DFT results

Formula & Space group & System & Method & ⁶⁹Ga quadrupole coupling constant [MHz] & Voronoi spin population of the atom [electrons] \\
\hline
wurtzite GaN & P63mc & Fe on Ga's site next to interstitial H, charge +1, spin 5/2, about C3v symmetry, nucleus: Ga with 4 N at 1.93 to 2.08 Å, 4.29 Å from the atom with the most spin & PBEsol on HSE06 geometries & 29.7 & 0.025 \\